| formula | space group | theory | result | experiment |
|---|---|---|---|---|
| SnMnCu2Te2Se2 | C2 | r2SCAN+rVV10 | electron DOS mass m_de 0.11 m_0; effective DOS N_c (T = 300 K) 9.3e+17 per cm³; energy offset of the next same-spin conduction band 1.00 eV; effective mass of holes 0.59 m_0; m*_DOS,h 0.92 m_0; N_V (300 K) 2.2e+19 per cm³ | - |
| Co2FeV3P6O24 | P1 | r2SCAN+U | N_V (300 K) 4.7e+20 per cm³; energy separation to the next valence band of the same spin 0.12 eV; separation of the valence-band edges of the two spin channels 1.58 eV | - |
| CH6O8P2Pu | P21/c | r2SCAN+rVV10 | absolute local spin moment on Pu including SOC 3.39 μ_B; total spin magnetic moment with spin-orbit coupling 3.84 μB per formula unit | - |
| Ni2Co3La | P6/mmm | DFT (r2SCAN) | site-projected magnetic moment of La -0.18 μ_B; site-projected magnetic moment of Co 1.80 μ_B; site-projected magnetic moment of Ni 0.34 μ_B | - |
| RuCa2O4 | I4/mmm | DFT (r2SCAN) | Ru 4d electron count per atom (filled states) 5.9; E_F-referenced center of mass of the occupied Ru 4d partial DOS -4.24 eV; O 2p electron count per atom (filled states) 5.1; E_F-referenced center of mass of the occupied O 2p partial DOS -4.14 eV | - |
| PbO2 | I4_1/amd | DFT (r2SCAN) | B_0 112 GPa | PbO2 (rutile type, P42/mnm): bulk modulus = 175 GPa |
| MgCrON | P4/mmm | DFT (r2SCAN) | total magnetic moment per atom 0.0 Bohr magnetons per atom | - |
| NbCaN2 | R-3m | DFT (r2SCAN) | wavelength at the reflectance minimum 670 nm; minimum reflectance of the dip 18 % | - |